Simulation summary

Within r2SCAN+rVV10 shifted to the HSE06 gap, C$_{22}$H$_{10}$Br$_{2}$F$_{4}$ (space group P$\bar{1}$) is found to have a refractive index extrapolated to infinite wavelength of 1.96, a high-frequency dielectric constant ε$_{∞}$ of 3.82, a 589 nm refractive index of 2.10, a static electronic birefringence of 0.698, an optical birefringence at 589 nm of 0.936 and a direct optical absorption onset E$_{onset}$ at 1 μm⁻¹ of 3.19 eV.

Te$_{4}$Y$_{2}$Zn (space group Pnma) was studied in r2SCAN+rVV10 shifted to the HSE06 gap, where its refractive index extrapolated to infinite wavelength equals 2.79, its high-frequency dielectric constant ε$_{∞}$ equals 7.79, its 589 nm refractive index equals 3.26, its static electronic birefringence equals 0.007, its optical birefringence at 589 nm equals 0.050 and its direct optical absorption onset E$_{onset}$ at 1 μm⁻¹ equals 2.28 eV.

Within r2SCAN+U shifted to the HSE06 gap, Sr2FeAl3O8 (space group P21) is found to have a refractive index extrapolated to infinite wavelength of 1.69, a high-frequency dielectric constant ε$_{∞}$ of 2.85, a 589 nm refractive index of 1.71, a static electronic birefringence of 0.016, an optical birefringence at 589 nm of 0.017 and an Abbe's number of 42.

Within r2SCAN shifted to the HSE06 gap, ClI$_{2}$Na$_{7}$O$_{2}$ (space group I4/mmm) is found to have a refractive index extrapolated to infinite wavelength of 1.73, a high-frequency dielectric constant ε$_{∞}$ of 3.00, a 589 nm refractive index of 1.78, a static electronic birefringence of 0.001, an optical birefringence at 589 nm of 0.001 and an Abbe's number of 23.

Within r2SCAN+rVV10 shifted to the HSE06 gap, C$_{8}$H$_{14}$O$_{2}$N$_{2}$ (space group P$\bar{1}$) is found to have a refractive index extrapolated to infinite wavelength of 1.61, a high-frequency dielectric constant ε$_{∞}$ of 2.61, a 589 nm refractive index of 1.63, a static electronic birefringence of 0.192, an optical birefringence at 589 nm of 0.206 and an Abbe's number of 57.

AgHgO$_{4}$V (space group C2) was studied in r2SCAN shifted to the HSE06 gap, where its refractive index extrapolated to infinite wavelength equals 2.20, its high-frequency dielectric constant ε$_{∞}$ equals 4.84, its 589 nm refractive index equals 2.29, its static electronic birefringence equals 0.142, its optical birefringence at 589 nm equals 0.168 and its Abbe's number equals 16.

Cs2PbNiCl6 (space group Fm-3m) was studied in r2SCAN+U+rVV10 shifted to the HSE06 gap, where its refractive index extrapolated to infinite wavelength equals 1.91, its high-frequency dielectric constant ε$_{∞}$ equals 3.64, its 589 nm refractive index equals 1.98, its Abbe's number equals 16, its direct optical absorption onset E$_{onset}$ at 1 μm⁻¹ equals 3.48 eV and its computed absorption onset energy minus bandgap equals 0.09 eV.

Within r2SCAN shifted to the HSE06 gap, CeCs$_{2}$F$_{6}$ (space group P$\bar{3}$m1) is found to have a refractive index extrapolated to infinite wavelength of 1.54, a high-frequency dielectric constant ε$_{∞}$ of 2.37, a 589 nm refractive index of 1.55, a static electronic birefringence of 0.029, an optical birefringence at 589 nm of 0.031 and an Abbe's number of 55.

Within r2SCAN shifted to the HSE06 gap, CoCr2Se4 (space group Fd-3m) is found to have a refractive index extrapolated to infinite wavelength of 3.19, a high-frequency dielectric constant ε$_{∞}$ of 10.2, a 589 nm refractive index of 3.04, a direct optical absorption onset E$_{onset}$ at 1 μm⁻¹ of 1.80 eV, a computed absorption onset energy minus bandgap of 0.72 eV and a direct optical absorption onset E$_{onset}$ at 10 μm⁻¹ of 1.84 eV.

As$_{2}$AuCs$_{4}$Cu (space group C2/m) was studied in r2SCAN+rVV10 shifted to the HSE06 gap, where its refractive index extrapolated to infinite wavelength equals 2.60, its high-frequency dielectric constant ε$_{∞}$ equals 6.77, its 589 nm refractive index equals 3.16, its static electronic birefringence equals 0.466, its optical birefringence at 589 nm equals 1.074 and its direct optical absorption onset E$_{onset}$ at 1 μm⁻¹ equals 1.72 eV.

RbAs2F7 (space group P1) was studied in r2SCAN shifted to the HSE06 gap, where its refractive index extrapolated to infinite wavelength equals 1.50, its high-frequency dielectric constant ε$_{∞}$ equals 2.25, its 589 nm refractive index equals 1.51, its static electronic birefringence equals 0.074, its optical birefringence at 589 nm equals 0.080 and its Abbe's number equals 50.

Within r2SCAN shifted to the HSE06 gap, CuO$_{2}$Pt (space group Pmna) is found to have a refractive index extrapolated to infinite wavelength of 2.75, a high-frequency dielectric constant ε$_{∞}$ of 7.54, a 589 nm refractive index of 3.05, a static electronic birefringence of 0.178, an optical birefringence at 589 nm of 0.268 and a direct optical absorption onset E$_{onset}$ at 1 μm⁻¹ of 2.85 eV.

Within r2SCAN+rVV10 shifted to the HSE06 gap, As$_{2}$Ca$_{6}$NP (space group P2$_{1}$/c) is found to have a refractive index extrapolated to infinite wavelength of 2.71, a high-frequency dielectric constant ε$_{∞}$ of 7.36, a 589 nm refractive index of 3.29, a static electronic birefringence of 0.068, an optical birefringence at 589 nm of 0.209 and a direct optical absorption onset E$_{onset}$ at 1 μm⁻¹ of 2.04 eV.

Cs4(O2)F3 (space group C2/c) was studied in r2SCAN+rVV10 shifted to the HSE06 gap, where its refractive index extrapolated to infinite wavelength equals 1.56, its high-frequency dielectric constant ε$_{∞}$ equals 2.42, its 589 nm refractive index equals 1.58, its static electronic birefringence equals 0.053, its optical birefringence at 589 nm equals 0.047 and its direct optical absorption onset E$_{onset}$ at 1 μm⁻¹ equals 2.65 eV.

Within r2SCAN shifted to the HSE06 gap, Ga$_{3}$NO$_{3}$ (space group P$\bar{6}$) is found to have a refractive index extrapolated to infinite wavelength of 1.86, a high-frequency dielectric constant ε$_{∞}$ of 3.46, a 589 nm refractive index of 1.91, a static electronic birefringence of 0.023, an optical birefringence at 589 nm of 0.026 and a direct optical absorption onset E$_{onset}$ at 1 μm⁻¹ of 3.07 eV.

Within r2SCAN+rVV10 shifted to the HSE06 gap, CeBr3Cl (space group C2/m) is found to have a refractive index extrapolated to infinite wavelength of 2.23, a high-frequency dielectric constant ε$_{∞}$ of 4.97, a 589 nm refractive index of 3.09, a static electronic birefringence of 0.203, an optical birefringence at 589 nm of 0.600 and a direct optical absorption onset E$_{onset}$ at 1 μm⁻¹ of 1.99 eV.

CuHgH2F6 (space group P21/c) was studied in r2SCAN shifted to the HSE06 gap, where its refractive index extrapolated to infinite wavelength equals 1.51, its high-frequency dielectric constant ε$_{∞}$ equals 2.29, its 589 nm refractive index equals 1.53, its static electronic birefringence equals 0.139, its optical birefringence at 589 nm equals 0.147 and its Abbe's number equals 53.

Within r2SCAN+rVV10 shifted to the HSE06 gap, Cl$_{2}$FPm (space group R3m) is found to have a refractive index extrapolated to infinite wavelength of 1.78, a high-frequency dielectric constant ε$_{∞}$ of 3.18, a 589 nm refractive index of 1.81, a static electronic birefringence of 0.053, an optical birefringence at 589 nm of 0.055 and an Abbe's number of 44.

orthorhombic copper(II) tantalate (space group Pmmm) was studied in r2SCAN shifted to the HSE06 gap, where its refractive index extrapolated to infinite wavelength equals 2.14, its high-frequency dielectric constant ε$_{∞}$ equals 4.60, its 589 nm refractive index equals 2.20, its static electronic birefringence equals 0.108, its optical birefringence at 589 nm equals 0.119 and its Abbe's number equals 27.

C$_{16}$H$_{15}$NO$_{3}$S$_{2}$ (space group P$\bar{1}$) was studied in r2SCAN+rVV10 shifted to the HSE06 gap, where its refractive index extrapolated to infinite wavelength equals 1.80, its high-frequency dielectric constant ε$_{∞}$ equals 3.23, its 589 nm refractive index equals 1.87, its static electronic birefringence equals 0.395, its optical birefringence at 589 nm equals 0.507 and its Abbe's number equals 12.

C$_{22}$H$_{26}$N$_{4}$O$_{4}$ (space group P$\bar{1}$) was studied in r2SCAN+rVV10 shifted to the HSE06 gap, where its refractive index extrapolated to infinite wavelength equals 1.69, its high-frequency dielectric constant ε$_{∞}$ equals 2.85, its 589 nm refractive index equals 1.72, its static electronic birefringence equals 0.174, its optical birefringence at 589 nm equals 0.188 and its Abbe's number equals 36.

Within r2SCAN shifted to the HSE06 gap, CaSi(PO4)2 (space group C2/m) is found to have a refractive index extrapolated to infinite wavelength of 1.64, a high-frequency dielectric constant ε$_{∞}$ of 2.70, a 589 nm refractive index of 1.65, a static electronic birefringence of 0.029, an optical birefringence at 589 nm of 0.030 and an Abbe's number of 87.

Within r2SCAN+rVV10 shifted to the HSE06 gap, La7Br12Cl (space group R-3) is found to have a refractive index extrapolated to infinite wavelength of 4.62, a high-frequency dielectric constant ε$_{∞}$ of 21.3, a 589 nm refractive index of 1.19, a static electronic birefringence of 3.543, an optical birefringence at 589 nm of 0.762 and a direct optical absorption onset E$_{onset}$ at 1 μm⁻¹ of 0.26 eV.

lomonosovite (Na$_{5}$O$_{13}$PSi$_{2}$Ti$_{2}$) was studied in r2SCAN shifted to the HSE06 gap, where its refractive index extrapolated to infinite wavelength equals 1.74, its high-frequency dielectric constant ε$_{∞}$ equals 3.04, its 589 nm refractive index equals 1.78, its static electronic birefringence equals 0.060, its optical birefringence at 589 nm equals 0.071 and its Abbe's number equals 31. Measurements on Na5O13PSi2Ti2 (lomonosovite, P1) find a refractive index of 1.75 (at 589 nm, middle principal value).